[HSE06] tetragonal V2O5 (space group P4/nmm): calculated band-gap energy = 2.33 eV [experiment: V2O5 (Pmmn): band gap = 2.34 eV]
[HSE06] tetragonal ZnCuAgSiS4 (space group I-4): calculated band-gap energy = 2.42 eV
[r²SCAN] monoclinic Pd7CuS8 (space group P2/m): calculated band-gap energy = 0.00 eV
[r²SCAN] orthorhombic Ta7N9 (space group Immm): calculated band-gap energy = 0.00 eV